According to HSE06+D3, CdI2-type stannic selenide ((10-10) plane strained biaxially by -0.75%) has an electron effective mass of 0.35 m_e. Experiment gives SnSe2 (P-3m1) an electron mass of 0.4 m_e (single crystal, effective mass, n-type, uncertainty 0.2).

According to LDA, BiInOS2 in P4/nmm has an electron effective mass of 0.30 m_e.

According to rVV10, triclinic tetrathiafulvalene (C6H4S4) (remark: doubtful) has an electron effective mass of 2.97 m_e.

According to TASK, Cs2PbHgCl6 in Fm-3m (-3.6% uniaxial strain along [111], other dimensions held) (remark: doubtful) has an electron effective mass of 0.30 m_e.

According to GLLB-SC, SrCdGeSe4 in Ama2 has an electron effective mass of 0.48 m_e.

According to r2SCAN, O8P2Zn3 in Cmce has an electron effective mass of 0.42 m_e.

At the MS2 level, Cs3NaS4 in Immm shows an electron effective mass of 0.58 m_e.

At the PBEsol level, As3Fe2Pt2SbZr4 in C2 ((100) plane strained biaxially by -1.5%) (remark: doubtful) shows an electron effective mass of 0.60 m_e.

According to LDA, AlH3 in R-3c has an electron effective mass of 0.32 m_e.

At the r2SCAN+D3(BJ) level, Li10P2Se12Si in P4_2mc (+1% uniaxial deformation along [100]) shows an electron effective mass of 0.46 m_e.

According to r2SCAN+D3(BJ), C10H8I2F2N2Pt in P-1 (external pressure of 0.5 GPa) (remark: doubtful) has an electron effective mass of 2.17 m_e.

At the rev-vdW-DF2 level, F2GeO6P2 in P-3 (same cell size and shape as TiP2O6F2) shows an electron effective mass of 0.84 m_e.

At the HSE06 level, ZnN6 in C2 (+2.4% biaxial strain in the (010) plane, other dimensions held) (remark: doubtful) shows an electron effective mass of 1.57 m_e.

At the PBEsol level, LuSF in R-3m (+2.25% shear strain between [0001] and [11-20]) (remark: doubtful) shows an electron effective mass of 0.52 m_e.

According to rev-vdW-DF2, SSeSnZn in P3m1 ((0001) biaxial strain, ε_∥ = +3%, ε_⊥ = 0) has an electron effective mass of 0.13 m_e.

According to r2SCAN, Ca2MgS3 in P-3m1 has an electron effective mass of 0.46 m_e.